First-principles data

Crystal, Space group, System, Theory, Remark, Result
Th₂Zn₁₇, R3̄m, -, r2SCAN meta-GGA, -, density of states within about 0.4 eV of the Fermi level 0.222 states/eV per atom
ScRh3Co3P4, Pm, -3.6% uniaxial strain along [010], DFT (PBEsol), -, "density of states within about 0.4 eV of the Fermi level 0.597 states/eV per atom; energy relative to the unstrained cell 11.70 meV/atom; uniaxial stress, positive in tension -7.979 GPa"
Mn₂PBr, Cm, uniaxial [100] strain of +1%, DFT (PBE), -, "density of states within about 0.4 eV of the Fermi level 0.390 states/eV per atom; largest spin moment on one atom 3.640 μB; energy relative to the unstrained cell 0.218 meV/atom; uniaxial stress, positive in tension 0.519 GPa"
NbWSe₄, P3̄m1, -, GFN1-xTB (tight binding), -, density of states within about 0.4 eV of the Fermi level 0.547 states/eV per atom
Nb₂CN, Pmmm, -, SCAN, -, density of states within about 0.4 eV of the Fermi level 0.409 states/eV per atom
Ti₂HfO₅, Cm, (001) in-plane biaxial strain of +1.2%, GFN1-xTB (tight binding), -, "density of states within about 0.4 eV of the Fermi level 0.942 states/eV per atom; energy relative to the unstrained cell 2.623 meV/atom; mean in-plane stress, positive in tension 2.331 GPa"
HfSiCSn, P3m1, -, r2SCAN+rVV10+SOC, -, density of states within about 0.4 eV of the Fermi level 0.452 states/eV per atom
NbWMo2S8, P3m1, +2% biaxial strain in the (0001) plane, r2SCAN meta-GGA, doubtful, density of states within about 0.4 eV of the Fermi level 0.185 states/eV per atom
bismuth, C2/m, -, DFT (PBE), -, density of states within about 0.4 eV of the Fermi level 0.539 states/eV per atom
TaMn₂ Laves phase, -, "(0001)-plane biaxial strain: +1.6%, cell clamped out of plane", WC, -, density of states within about 0.4 eV of the Fermi level 1.462 states/eV per atom
PdPt₂Co₃O₆, C2/m, "(001)-plane biaxial strain: +2.4%, cell clamped out of plane", DFT (PBEsol), -, "density of states within about 0.4 eV of the Fermi level 0.311 states/eV per atom; energy relative to the unstrained cell 17.03 meV/atom; mean in-plane stress, positive in tension 11.05 GPa"
SnCu₅O₆, P3m1, -, r2SCAN meta-GGA, -, density of states within about 0.4 eV of the Fermi level 0.955 states/eV per atom
Pd₂Ag₇Cu₃Sn₄, Pm, uniaxial [001] strain of -2.4%, SCAN, -, density of states within about 0.4 eV of the Fermi level 0.296 states/eV per atom
ZrMoN₂, P3m1, -, DFT-LDA, -, density of states within about 0.4 eV of the Fermi level 0.423 states/eV per atom
ordered WGe₀.₅Si₁.₅, I4₁md, +2% axial strain along [001] at fixed cross-section, r2SCAN meta-GGA, -, "density of states within about 0.4 eV of the Fermi level 0.142 states/eV per atom; energy relative to the unstrained cell 8.490 meV/atom; uniaxial stress, positive in tension 9.578 GPa"
Si₃P₄, Fd3̄m, -, DFT (PBE), doubtful, density of states within about 0.4 eV of the Fermi level 0.331 states/eV per atom